Simulation summary

When Ga4CuMn2 (space group I4/mmm, no. 139) is calculated with r2SCAN+SOC, the μ_orb of Mn (spins ∥ c) is 0.012 μ_B and the m_orb(Mn) for M ∥ a is 0.014 μ_B. When SnGaBaH (space group P3m1, no. 156) (at a temperature of 600 K) is calculated with r2SCAN meta-GGA, the lattice thermal conductivity along the a axis is 3.5 W/(m K) and the lattice thermal conductivity along the b axis is 3.5 W/(m K). We ran r2SCAN+rVV10 on Ag2TeSeS2 (space group Cc, no. 9) and found that its theoretical electronic band gap E_g with SOC included is 1.19 eV. We ran DD-RSH-CAM on a Ti-on-Sr antisite in Sr2TiO9P2 (space group Cc, no. 9) (crystallographic site 4a located at 0, 0.38, 0.5) (remark: further charges may be stable) and found that its double donor level (2+/+) above E_v is 2.79 eV, its double donor level (2+/+) below E_c is 3.76 eV and its donor level (+/0) below E_c is 1.39 eV. We ran r2SCAN meta-GGA on V8TaHf3 (space group P3m1, no. 156) and found that its logarithmic derivative of the magnetic moment with respect to volume is 10.7. We ran r2SCAN meta-GGA on RbPtS2O8 (space group P-1, no. 2) and found that its centroid of the phonon DOS is 467 cm^-1, its Debye temperature from the first moment of the phonon density of states is 897 K, its largest phonon DOS gap is 204 cm^-1, its zero-point energy is 86.9 meV per atom and its specific isochoric heat capacity c_v at T = 298 K is 0.423 J g⁻¹ K⁻¹. We ran r2SCAN+SOC on hole carriers in W2Ca2SrBa3O12 (space group P1, no. 1) and found that its max. power factor/τ (T = 300 K) is 18 ×10¹⁰ W/(m K² s), its max. power factor/τ (T = 600 K) is 23 ×10¹⁰ W/(m K² s) and its max. power factor/τ (T = 900 K) is 25 ×10¹⁰ W/(m K² s). We ran HSE06 hybrid DFT on Ge on Mg's site in Cu2MgGeTe4 (space group I-42m) (remark: further charges may be stable) and found that its donor level (+/0) above E_v is 0.25 eV and its donor level (+/0) below E_c is 0.63 eV. When IrZrSi (space group P-62m, no. 189) is calculated with r2SCAN meta-GGA, the absolute value of eQV_zz/h at the iridium nucleus is 105 MHz and the highest-frequency Ir NQR line is 53.3 MHz. We ran HSE06+SOC on hole carriers in Ca2SrO3 (space group P-3m1, no. 164) and found that its max. power factor/τ (T = 300 K) is 21 ×10¹⁰ W/(m K² s). We ran r2SCAN with HSE06 band edges on a native O interstitial in BeZn2O3 (space group Imm2, no. 44) and found that its double acceptor level (-/2-) above E_v is 2.96 eV and its double acceptor level (-/2-) below E_c is 0.61 eV. We ran r2SCAN+rVV10 on La3PtSb (space group Pnma) and found that its V_zz(Pt) is -20.8 ×10²¹ V/m² and its electric field gradient asymmetry η at the platinum nucleus is 0.51. We ran r2SCAN+SOC on Pt3Ni8Nb (space group P3m1, no. 156) and found that its μ_orb of Nb (spins ∥ c) is -0.009 μ_B and its m_orb(Nb) for M ∥ a is -0.009 μ_B. When Pbcn W2C(010) on R-3c LaAlO3(0001) is calculated with r2SCAN+rVV10 with HSE06 band edges (remark: this method failed a lab check: a barrier's change between two metals on one substrate), the Schottky barrier to the conduction band is 0.47 eV and the Schottky barrier to the valence band is 4.81 eV. We ran r2SCAN+rVV10 with HSE06 band edges on PbI2/ZrS2 bilayer and found that its electron barrier from ZrS2 into PbI2 is 0.692 eV. When Ga3NiCo2Hf3 (space group P-62m, no. 189) is calculated with r2SCAN+SOC, the anisotropy constant K is -0.61 MJ/m³ and the anisotropy energy E_ani is -0.26 meV per magnetic atom. We ran r2SCAN+rVV10 with HSE06 band edges on CaF2(111) on hexagonal ZnS(0001)A [4H polytype] and found that its hole barrier from CaF2 into ZnS is -4.48 eV and its electron barrier from ZnS into CaF2 is 1.57 eV. We ran r2SCAN with HSE06 band edges on Hf5Si3 on InGaAs2(001) (remark: this method failed its lab check) and found that its Schottky barrier to the conduction band is 0.08 eV and its Schottky barrier to the valence band is 0.44 eV. When a Fe substitutional on Hf in TiHfBa2O6 (space group P4mm, no. 99) is calculated with r2SCAN with HSE06 band edges, the double acceptor level (-/2-) above E_v is 3.13 eV and the double acceptor level (-/2-) below E_c is 0.93 eV. When Tl3Bi2SbTe6 (space group C2/m) is calculated with r2SCAN+rVV10, the V_zz(Bi) is -1.23 ×10²¹ V/m², the electric field gradient asymmetry η at the bismuth nucleus is 0.22, the absolute value of eQV_zz/h at the bismuth nucleus is 12.6 MHz, the highest-frequency Bi NQR line is 2.09 MHz, the V_zz(Sb) is -0.58 ×10²¹ V/m² and the electric field gradient asymmetry η at the antimony nucleus is 0.37. We ran r2SCAN+SOC on Ir2CoTi3 (space group P4/mmm, no. 123) and found that its anisotropy constant K is -0.35 MJ/m³ and its anisotropy energy E_ani is -0.19 meV per magnetic atom. When MgCo3FeO8 (space group C2/m) is calculated with r2SCAN+U, the electron effective mass for density of states calculations is 13 m_0, the effective conduction band density of states (300 K) is 1.1e+21 cm⁻³, the energy separation to the next conduction band of the same spin is 0.00 eV, the hole mass is 2.5 m_0, the m_dh* is 4.5 m_0 and the effective density of states in the valence band at 300 K is 2.4e+20 cm⁻³. When Pb2HgO2Cl2 (space group C2/m) is calculated with r2SCAN+rVV10, the rms displacement of O along the a axis at 298 K is 0.108 Å, the rms displacement of O along the b axis at 298 K is 0.109 Å, the u_rms,∥c(O, 298 K) is 0.112 Å, the rms displacement of Cl along the a axis at 298 K is 0.185 Å, the rms displacement of Cl along the b axis at 298 K is 0.131 Å and the u_rms,∥c(Cl, 298 K) is 0.145 Å. We ran r2SCAN meta-GGA on Fe2Sr3O5 (space group Immm, no. 71) and found that its antiferromagnetic transition temperature is 239 K, its molecular-field ordering temperature is 503 K, its Weiss temperature is -420 K, its energy width of the spin-wave spectrum is 69 meV and its maximum spin wave speed c_max is 31 km/s.